{"compound": "Co2CuAl", "space_group": "P4/mmm", "method": "DFT (PBEsol)", "lowest optical phonon at the zone centre (negative if imaginary) [cm⁻¹]": 152.3}
{"compound": "ordered Ta1.75Nb0.25C", "space_group": "Pm", "method": "rev-vdW-DF2", "remark": "doubtful: it includes the strain energy of another functional's geometry", "formation energy [eV per atom]": -0.6}
{"compound": "C2H3P", "space_group": "Cmc21", "method": "rVV10", "calculated band gap [eV]": 3.1}
{"compound": "ScSb3Se4Te2", "system": "free-standing 2D crystal, +1% uniaxial strain in its plane, at right angles to a shortest lattice vector", "method": "LAK", "remark": "doubtful", "ionization energy [eV]": 5.8}
{"compound": "ordered Ga0.2Al0.8P0.2Sb0.8", "space_group": "R3m", "method": "HSE06 hybrid DFT", "calculated smallest direct gap [eV]": 0.793}
{"compound": "YCuSn2S4", "space_group": "P2/m", "method": "r2SCAN meta-GGA", "formation energy [eV per atom]": -0.9}
{"compound": "Fe7Co5PdNi", "space_group": "P4mm", "method": "EAM (force field)", "remark": "doubtful: it relaxed to a cell whose proportions differ from the given one's by over 8%", "lowest optical phonon at the zone centre (negative if imaginary) [cm⁻¹]": 60.23}
{"compound": "Ni2RhAl3", "space_group": "P3m1", "method": "MACE-MPA-0 (machine-learned potential)", "volume [Å³ per atom]": 13}